titanium substituted for tungsten at the (103)[010] symmetrical tilt grain boundary in C11b-structured WSi₂, substituting for W on the boundary plane, one solute atom per 1.00 nm² by DFT (r2SCAN) (remark: not checked against measurements) => energy change on moving the solute from a substitutional site in bulk WSi₂ to the segregation site -0.09 eV